Calculated properties

In7PAs5Sb (R3m, no. 160) was studied in DFT-PBEsol (remark: metallic, and in good metals electrons carry most of the heat; the lattice part leaves out scattering by electrons, so may be too high), where its lowest optical phonon at the zone centre (negative if imaginary) equals 22.71 cm⁻¹, its mean lattice thermal conductivity at 300 K equals 9.618 W/(m K), its lattice thermal conductivity across the c axis at 300 K equals 10.24 W/(m K) and its mean lattice thermal conductivity at 300 K with a single isotope of each element equals 9.640 W/(m K).